Compound & System & Functional & Remark & Spin-up minus spin-down electron count in the atom's Voronoi cell [electrons] \\
\hline
baddeleyite-type HfO$_{2}$ & complex formed by Al replacing Hf and Sn replacing Hf, charge 0, spin 1/2, about C1 symmetry, nucleus: Sn with 7 O at 2.03 to 2.37 Å, part of the defect, 2.28 Å from the atom with the most spin & PBEsol on HSE06 geometries & a lower, rearranged state exists & -0.005 \\